formula  space group  system  theory  result  observed
BeCd3S4  Pmn2_1  (1 0 0) surface  r2SCAN+rVV10  semi-local DFT ionization potential (IP) 6.31 eV; depth of the conduction band minimum below the vacuum level in semilocal DFT 4.14 eV  -
TiNiSi-type SnPtLa  Pnma  -  r2SCAN+rVV10  ρ_calc 10.51 g/cc; energy relative to competing phases 16 meV atom⁻¹; cohesive energy per atom 5.76 eV atom⁻¹; D(EF) 0.67 per eV per atom  -
NbZrN2  P4/mmm  -  r2SCAN  E_f -1.51 eV atom⁻¹  -
NiCo14  P4_2/mnm  interstitial sulfur  r2SCAN  binding energy of a single interstitial S atom -1.29 eV; lattice volume expansion due to a single sulfur interstitial 16.0 Å^3; change in total magnetization of the cell upon insertion of one S atom -0.57 Bohr magnetons  -
HgZnTe2  I-42d  -  HSE06  calculated bandgap 1.05 eV  -
huntite-type YAl3B4O12  -  -  r2SCAN  energy of the self-trapped hole level above the valence band maximum 2.44 eV; hole self-trapping energy 0.997 eV  -
BaAsF10B  Pnma  -  r2SCAN  net spin moment 0.00 μ_B/atom  -
Nb2Bi2SrO9  Cmc2_1  -  HSE06  calculated minimum direct band gap 3.64 eV  band gap 3.43 eV (orthorhombic)